Simulation summary

- Mn3Pd4Al (space group No. 139): DFT (r2SCAN) unscreened Drude plasma energy 3.99 eV, −ε_1/ε_2 at 633 nm 0.04, solar energy absorption of an opaque layer 41 %, visible light transmittance of a 10 nm film 21 %, hyperbolic bandwidth 0.00 eV, ⟨ε_2^inter⟩ (800–2500 nm) 37
- VS (space group No. 187): DFT (r2SCAN) unscreened Drude plasma energy 3.90 eV, lowest plasmon energy 22.72 eV, solar energy absorption of an opaque layer 47 %, visible light transmittance of a 10 nm film 21 %, ⟨ε_2^inter⟩ (800–2500 nm) 27
- Mg4Co7P6 (space group No. 229): DFT (r2SCAN) unscreened Drude plasma energy 2.04 eV, lowest plasmon energy 20.40 eV, solar energy absorption of an opaque layer 47 %, visible light transmittance of a 10 nm film 20 %, ⟨ε_2^inter⟩ (800–2500 nm) 23
- Sc2Mg8Ag (space group No. 123): DFT (r2SCAN) unscreened Drude plasma energy 4.04 eV, smallest principal value of unscreened ħω_p 3.74 eV, lowest plasmon energy 10.81 eV, −ε_1/ε_2 at 633 nm 0.36, solar energy absorption of an opaque layer 35 %, visible light transmittance of a 10 nm film 25 %